Simulation summary

formula & case & theory & pre-recoil Cl–Ge bond distance between the kicked species and the surface [Å] & Bader partial charge on the recoil chlorine atom before it is kicked [e] \\
\hline
(100) face of Si$_{0.5}$Ge$_{0.5}$ with a dimer reconstruction of 2×1 periodicity and one chemisorbed chlorine per dimer atom & recoil ejection of Cl from the surface, kick 50° from the outward normal at a random open azimuth to the Cl atom, which has 1 Cl-Ge bond to the surface and is outermost, 1.22 nm² cell at 0 K & r2SCAN meta-GGA & 2.17 & -0.51 \\